DFT results

## WSi [Cmmm]
DFT-LDA results
volume: 14.0 Å³/atom

## Ti$_3$SiO$_8$ [C2/m]
rigid-ion Morse (force field) results
volume: 9.9 Å³/atom

## SnIn$_3$Cu$_2$Au$_2$ [Pmm2], -2% (010) biaxial strain
r2SCAN meta-GGA results
volume: 19.4 Å³/atom

## NbTi$_5$C$_3$N$_3$ [P3m1], -1% uniaxial strain parallel to [1$\bar{1}$00]
GFN1-xTB (tight binding) results
volume: 8.9 Å³/atom

## CdZnAsCl [P$\bar{6}$m2]
SCAN results
volume: 24.5 Å³/atom

## Ta4NbVN6 [P-6], at 5 GPa
PET-OMAD-S (machine-learned potential) results
volume: 10.7 Å³/atom

## AlInPSb [P3m1]
DFT-LDA results
volume: 26.4 Å³/atom

## NiCoFe [Imm2], +0.5% uniaxial strain parallel to [010]
GGA-PBEsol results
volume: 10.7 Å³/atom

## 2H-niobium disulfide [P6$_3$/mmc]
rev-vdW-DF2 results
volume: 19.5 Å³/atom

## RuWO$_4$ [P$\bar{4}$2$_1$m], +3% (001) biaxial strain
PET-OMat-S (machine-learned potential) results
volume: 11.7 Å³/atom

## Ti$_2$LaKO$_6$ [Amm2]
PET-OMAD-S (machine-learned potential) results
volume: 12.0 Å³/atom

## ordered Sn$_{0.25}$Si$_{0.75}$ [P3m1], -1.6% (0001) biaxial strain
GFN1-xTB (tight binding) results
volume: 23.6 Å³/atom